hexagonal close-packed magnesium metal, neutral interstitial N atom, 36-atom cell, from the pure elements / r2SCAN / ΔE_f: -1.5 eV
GeHfZn₂ (P4/mmm) / PBE / D(E) averaged from about 0.4 eV below to about 0.4 eV above E_F: 0.345 states/eV per atom